{"compound": "BAl₅N₅P", "space_group": "#156", "method": "HSE06@PBE", "calculated bandgap [eV]": 2.4}
{"compound": "Ru₂PdNiSi₈", "space_group": "#10", "method": "SCAN", "density of states within about 0.4 eV of the Fermi energy [states/eV per atom]": 0.341}
{"compound": "NaLaTi2O6", "space_group": "P4/mmm", "method": "HSE06", "calculated lowest direct bandgap [eV]": 3.663}
{"compound": "Ta2TiC3", "space_group": "P-3m1", "system": "-2.4% uniaxial strain along [0001]", "method": "rev-vdW-DF2", "density of states within about 0.2 eV of the Fermi energy [states/eV per atom]": 0.315}